Crystal  Space group  Case  measured  Functional  Remark  Result
CoMn  P-6m2  at the lattice parameters of TiCo  -  optB88-vdW  -  electronic DOS in a window of about ±0.2 eV centered on the Fermi energy 1.399 states/eV per atom; average vF 2.311 10⁵ m/s; spin polarisation near the Fermi level 2.65 %; maximum spin magnetic moment on a single atom 3.158 μ_B
FePt  R-3m  -  FePt (CuAuI type, P4/mmm): ordered moment = 2.8 μB (for Fe, 300 K, atomically ordered)  GGA-PBE  -  electronic DOS in a window of about ±0.2 eV centered on the Fermi energy 0.812 states/eV per atom; average vF 4.263 10⁵ m/s; spin polarisation near the Fermi level -54.39 %; maximum spin magnetic moment on a single atom 2.933 μ_B
rutile vanadium dioxide  -  -  -  GGA-PBEsol  -  electronic DOS in a window of about ±0.2 eV centered on the Fermi energy 0.506 states/eV per atom; spin polarisation near the Fermi level 82.97 %; maximum spin magnetic moment on a single atom 0.801 μ_B
Na2ReMoO6  R-3  +1.2% shear strain between [1-100] and [0001]  -  vdW-DF-cx  -  electronic DOS in a window of about ±0.2 eV centered on the Fermi energy 0.269 states/eV per atom; elastic strain energy 0.346 meV/atom; tangential stress 0.991 GPa
Sn2Si3CGe4  R3m  -  -  r²SCAN  doubtful  electronic DOS in a window of about ±0.2 eV centered on the Fermi energy 0.141 states/eV per atom
C2HfTa  R-3m  -  -  r²SCAN  -  electronic DOS in a window of about ±0.2 eV centered on the Fermi energy 0.263 states/eV per atom; average vF 7.998 10⁵ m/s
W2CoNi  Pmmm  -  -  revTPSS  -  electronic DOS in a window of about ±0.2 eV centered on the Fermi energy 0.703 states/eV per atom; average vF 3.771 10⁵ m/s
ordered Ta0.5Nb0.5C  P-6m2  -  -  r²SCAN  -  electronic DOS in a window of about ±0.2 eV centered on the Fermi energy 0.408 states/eV per atom; average vF 6.501 10⁵ m/s
beta-In2Se3  R-3m  -  -  LDA (VWN)  doubtful  electronic DOS in a window of about ±0.2 eV centered on the Fermi energy 0.126 states/eV per atom
MoTa2W2  I4mm  -  -  BLYP  -  electronic DOS in a window of about ±0.2 eV centered on the Fermi energy 0.524 states/eV per atom
La8Te  P-62m  -  -  GGA-PBEsol  -  electronic DOS in a window of about ±0.2 eV centered on the Fermi energy 1.491 states/eV per atom
RuSi2  Fm-3m  at the lattice parameters of CoSi2  -  GGA-PBE  -  electronic DOS in a window of about ±0.2 eV centered on the Fermi energy 0.603 states/eV per atom; average vF 6.514 10⁵ m/s
Cu3InO2  R-3m  (0001) plane strained biaxially by -1.6%  -  GGA-PBEsol  -  electronic DOS in a window of about ±0.2 eV centered on the Fermi energy 0.087 states/eV per atom; elastic strain energy 1.642 meV/atom; average in-plane stress (tensile positive) -0.981 GPa
B2 AlRu  Pm-3m  -  -  PW91  -  electronic DOS in a window of about ±0.2 eV centered on the Fermi energy 0.821 states/eV per atom; average vF 5.395 10⁵ m/s
rhombohedral antimony  -  (0001) plane strained biaxially by -0.5%  -  revPBE+D3(BJ)  doubtful  electronic DOS in a window of about ±0.2 eV centered on the Fermi energy 0.115 states/eV per atom
VNbCSi  R3m  -  -  vdW-DF2  -  electronic DOS in a window of about ±0.2 eV centered on the Fermi energy 0.908 states/eV per atom; average vF 3.445 10⁵ m/s
CaCu5  P6/mmm  -  -  RPBE  -  electronic DOS in a window of about ±0.2 eV centered on the Fermi energy 0.417 states/eV per atom
FPTa  P3m1  -  -  PBE+D3(BJ)  -  electronic DOS in a window of about ±0.2 eV centered on the Fermi energy 0.633 states/eV per atom; average vF 3.812 10⁵ m/s
rocksalt yttrium arsenide  Fm-3m  -  -  revTPSS  -  electronic DOS in a window of about ±0.2 eV centered on the Fermi energy 0.112 states/eV per atom
B2NSb  P3m1  -  -  DFT-LDA  -  electronic DOS in a window of about ±0.2 eV centered on the Fermi energy 0.228 states/eV per atom; average vF 4.192 10⁵ m/s
Ge2Si4W3  Cm  (100) plane strained biaxially by +0.75%  -  optB86b-vdW  doubtful  electronic DOS in a window of about ±0.2 eV centered on the Fermi energy 0.121 states/eV per atom
MoRu  P-6m2  +1.6% biaxial strain in the (0001) plane  -  TPSS  -  electronic DOS in a window of about ±0.2 eV centered on the Fermi energy 0.995 states/eV per atom; average vF 4.682 10⁵ m/s
Ge2Ru2Th  I4/mmm  uniaxial strain ∥ [110]: +0.8%  -  r²SCAN  -  electronic DOS in a window of about ±0.2 eV centered on the Fermi energy 0.435 states/eV per atom; elastic strain energy 0.893 meV/atom; axial stress under uniaxial loading (tensile positive) 2.009 GPa
AlCoIrTi  Pmmm  -  -  GGA-PBEsol  -  electronic DOS in a window of about ±0.2 eV centered on the Fermi energy 0.542 states/eV per atom; average vF 3.682 10⁵ m/s
Co3Pd  P-6m2  -  -  SCAN  -  electronic DOS in a window of about ±0.2 eV centered on the Fermi energy 0.723 states/eV per atom; average vF 3.885 10⁵ m/s; spin polarisation near the Fermi level -61.80 %; maximum spin magnetic moment on a single atom 1.916 μ_B
SSe2Te3Zr3  -  free-standing 2D crystal  -  GGA-PBEsol  doubtful  electronic DOS in a window of about ±0.2 eV centered on the Fermi energy 0.250 states/eV per atom
CoPt  Imm2  -  CoPt (CuAuI type, P4/mmm): ordered moment = 1.6 μB (for Co, ordered)  GGA-PBEsol  -  electronic DOS in a window of about ±0.2 eV centered on the Fermi energy 1.084 states/eV per atom; spin polarisation near the Fermi level -56.69 %; maximum spin magnetic moment on a single atom 1.882 μ_B
CaF2-type Ga2Pt  -  -  -  GGA-PBE  -  electronic DOS in a window of about ±0.2 eV centered on the Fermi energy 0.413 states/eV per atom; average vF 9.877 10⁵ m/s; VRH shear modulus G 22.37 GPa; polycrystalline Young's modulus (Hill) 62.86 GPa; elastic stiffness coefficient c11 132.4 GPa; elastic stiffness coefficient c12 99.57 GPa
Cu3Au-type InNi3  -  -  -  GGA-PBEsol  -  electronic DOS in a window of about ±0.2 eV centered on the Fermi energy 1.017 states/eV per atom; average vF 2.340 10⁵ m/s; spin polarisation near the Fermi level -45.43 %; maximum spin magnetic moment on a single atom 0.240 μ_B
rocksalt zirconium mononitride  -  +2.25% strain along the [001] axis, no transverse cell relaxation  -  rev-vdW-DF2  -  electronic DOS in a window of about ±0.2 eV centered on the Fermi energy 0.344 states/eV per atom; average vF 9.877 10⁵ m/s; elastic strain energy 9.820 meV/atom; axial stress under uniaxial loading (tensile positive) 10.85 GPa
CuO3W  Pm-3m  -  -  LAK  -  electronic DOS in a window of about ±0.2 eV centered on the Fermi energy 0.229 states/eV per atom
niobium ditelluride  -  free-standing 2D crystal  -  DFT-LDA  -  electronic DOS in a window of about ±0.2 eV centered on the Fermi energy 1.141 states/eV per atom